Simulation summary

Sc2TeS2 (Immm); r²SCAN+rVV10; mean linear thermal expansion (1000 K) 9.6 ppm/K; mean linear thermal expansion (1300 K) 9.6 ppm/K
Al3InN4 (Cm); r2SCAN; mean linear thermal expansion (200 K) 2.1 ppm/K; mean linear thermal expansion (300 K) 3.6 ppm/K; mean linear thermal expansion (400 K) 4.5 ppm/K; mean linear thermal expansion (500 K) 5.0 ppm/K; mean linear thermal expansion (700 K) 5.6 ppm/K; mean linear thermal expansion (1000 K) 5.9 ppm/K
chalcopyrite AGS; r2SCAN; mean linear thermal expansion (100 K) 3.0 ppm/K; mean linear thermal expansion (200 K) 6.2 ppm/K; mean linear thermal expansion (300 K) 7.3 ppm/K; mean linear thermal expansion (400 K) 7.8 ppm/K; mean linear thermal expansion (500 K) 8.0 ppm/K [measured: linear thermal expansion coefficient 3.33 10⁻⁶/K (chalcopyrite, 301 K, average over axes, X-ray powder diffraction)]